Simulation summary

DFT (r2SCAN) run on amorphous Ga-Zn-O with Ga:Zn = 2:1, O atom (bonded to 1 Ga and 2 Zn; 2.42 Å from the defect) at interstitial H (charge -1; as H on metal; nearest metals Zn at 1.6 Å, Ga at 1.8 Å, Ga at 2.9 Å, Zn at 3.1 Å and Zn at 3.2 Å) (remark: such values missed their lab check; a learned potential made the glass; usually not the lowest form at this charge) finished: quadrupole coupling C_Q of ¹⁷O = -3.23 MHz, field-gradient asymmetry η = 0.31